Computed values

| crystal | space group | case | functional | highest spin magnetic moment among all atomic sites [μB] |
|---|---|---|---|---|
| monoclinic TiTaO4 (titanium tantalum oxide) | P21/c | (010) facet, 9.4 Å film | PBEsol | 0.000 |